Calculated properties

At the DFT-r2SCAN level, LaPdAl4 [Cmcm] shows a ΔEf of -0.6 eV per atom.
At the DFT-r2SCAN level, LaAgMo2O8 [P-3m1] shows a ΔEf of -2.3 eV per atom.